Computed values

Compound	Case	Theory	Remark	Quadrupole coupling C_Q of ⁷¹Ga [MHz]
a-InGaZnO₄ cooled at a rate of 3 × 10¹² K/s	Ga atom (bonded to 4 O; 3.90 Å from the defect) at interstitial H (charge -1; as a hydroxyl; nearest metals Ga at 2.5 Å, Zn at 2.5 Å, In at 2.6 Å, In at 2.6 Å and Zn at 3.3 Å)	HSE06 on r²SCAN geometries	such values missed their lab check; a learned potential made the glass; it may ionize in a larger cell; metals trap two of the electrons, and in HSE06 such forms are almost never as stable as charge +1	18.7
a-InGaZnO (In:Ga:Zn = 4:2:3)	Ga atom (bonded to 4 O at 1.80 to 1.85 Å), defect-free, quenched sample 3	HSE06 on r²SCAN geometries	such values missed their lab check; a learned potential made the glass	-8.5